At the ωB97X-D3(BJ) level, the gas-phase protolysis SnCl4 + CH3SH → Sn(CH3S)Cl3 + HCl shows an interatomic distance R(Sn-S) of the newly created bond in the first product of 2.33 Å, a BO_Mayer(Sn–S) of the new bond in product 1 of 1.08, a partial atomic charge (Hirshfeld) on Sn in product 1 of 0.51 e, a H-Cl bond length in the second product (bond formed by the reaction) of 1.28 Å and a Mayer bond order of the second product's new hydrogen–chlorine bond of 0.99.